Simulation summary

| Formula | Symmetry | Case | Functional | Result |
|---|---|---|---|---|
| TiTaSe4 | #187 | - | PBE+D3(BJ) | density of states within about 0.2 eV of the Fermi level 0.590 states/eV per atom |
| In3Te4 | R-3m | +2.4% biaxial strain in the (0001) plane, other dimensions held | DFT (LDA) | density of states within about 0.2 eV of the Fermi level 0.250 states/eV per atom; energy relative to the unstrained cell 11.78 meV/atom; mean in-plane stress, positive in tension 2.500 GPa |
| SnNiMn5Ge | #38 | - | DFT-PBE | density of states within about 0.2 eV of the Fermi level 0.847 states/eV per atom; spin polarisation near the Fermi level 7.89 %; largest spin moment on one atom 2.039 μB |
| Pd3Te | #225 | - | DFT (LDA) | density of states within about 0.2 eV of the Fermi level 0.430 states/eV per atom; mean Fermi velocity 6.862 10⁵ m/s |
| CoPt3GeSi3 | #6 | -1% (001) biaxial strain | r2SCAN+rVV10 | density of states within about 0.2 eV of the Fermi level 0.272 states/eV per atom |
| CdMg2 | #225 | in the unit cell of Mg2Sn | DFT (LDA) | density of states within about 0.2 eV of the Fermi level 0.474 states/eV per atom; mean Fermi velocity 9.773 10⁵ m/s |
| HfTiSi2 | P21/m | +3% biaxial strain in the (100) plane, other dimensions held | DFT-PBEsol | density of states within about 0.2 eV of the Fermi level 0.307 states/eV per atom; energy relative to the unstrained cell 31.05 meV/atom; mean in-plane stress, positive in tension 9.639 GPa |
| Ga2Fe6C | #123 | -3.6% (100) biaxial strain | DFT (LDA) | density of states within about 0.2 eV of the Fermi level 0.903 states/eV per atom; spin polarisation near the Fermi level -46.15 %; largest spin moment on one atom 2.143 μB |
| B2 AgCd | - | - | DFT-PBEsol | density of states within about 0.2 eV of the Fermi level 0.250 states/eV per atom; mean Fermi velocity 14.60 10⁵ m/s; shear modulus (Hill average) 21.16 GPa; Young's modulus (Hill average) 59.21 GPa; elastic constant C11 101.7 GPa; elastic constant C12 96.18 GPa |
| CuMg4O5 | #166 | - | DFT-PBE | density of states within about 0.2 eV of the Fermi level 0.422 states/eV per atom; spin polarisation near the Fermi level -100 %; largest spin moment on one atom 0.622 μB |
| Ta3B2Si | #164 | +1.6% axial strain in the [0001] direction | DFT (LDA) | density of states within about 0.2 eV of the Fermi level 0.399 states/eV per atom; energy relative to the unstrained cell 1.698 meV/atom; uniaxial stress, positive in tension 2.814 GPa |
| TaSn2Se6 | P-3m1 | on the lattice of VSn2Se6 | DFT-PBE | density of states within about 0.2 eV of the Fermi level 0.261 states/eV per atom |
| Nb4SiCN2 | #12 | - | DFT-PBEsol | density of states within about 0.2 eV of the Fermi level 0.379 states/eV per atom |
| NbSe2 | - | 2D form, biaxially strained in plane by +1.5% | DFT-PBE | density of states within about 0.2 eV of the Fermi level 0.943 states/eV per atom; energy relative to the unstrained cell 5.418 meV/atom; mean in-plane stress, positive in tension 1.703 N/m |
| MoN | #216 | - | PBE+D3(BJ) | density of states within about 0.2 eV of the Fermi level 1.024 states/eV per atom; mean Fermi velocity 3.927 10⁵ m/s; energy relative to the P63mc structure 431.1 meV/atom |
| B2 RuSc | - | +2% (111) biaxial strain | DFT-PBE | density of states within about 0.2 eV of the Fermi level 0.959 states/eV per atom; mean Fermi velocity 4.950 10⁵ m/s; energy relative to the unstrained cell 7.918 meV/atom; mean in-plane stress, positive in tension 3.715 GPa |